Task: estimate the r²SCAN result for orthorhombic NdOS (Cmce, orthorhombic).
Answer: volume 18.5 Å^3/atom

Q: What does r²SCAN give for orthorhombic Al4HoTh (Immm, orthorhombic)?
A: The volume is 21.7 Å^3/atom.

Task: estimate the r²SCAN result for the (10-10) hexagonal La3Mg3Ni2Zn surface (P-62m, hexagonal) (NM calculation).
Answer: WF 2.55 eV

Q: What does r²SCAN+rVV10 give for the (111) half-Heusler RhSbTi surface (remark: may be polar)?
A: The surface energy is 2.05 J/m^2.

Task: estimate the RPBE result for the (0001) hexagonal CGa2Mo2 surface (P63/mmc, hexagonal).
Answer: DFT-RPBE adsorption energy E_ads of C 2.21 eV

Task: estimate the GGA-PBE result for tetragonal Ga4KLiPt3 (P4/mmm, tetragonal).
Answer: volume 18.3 Å^3/atom

Q: What does the study of a defect (r²SCAN+rVV10, against HSE06's band edges) give for the H_i defect in orthorhombic CsKS3 (Cmc21, orthorhombic)?
A: The defect formation energy (DFE) with EF at the center of the band gap, under defect-favoring growth conditions is 1.07 eV.

Q: What does r²SCAN give for BAs:Ge (N_Ge = 10^18 cm⁻³, T_growth = 900 °C, anion share = 0.7) (remark: in holes, at the solubility limit)?
A: The log₁₀(doping limit/cm⁻³) is 18.50.